First-principles data

We ran HSE06 on Mg3NF3 in Pm-3m and found that its calculated minimum direct band gap is 5.303 eV.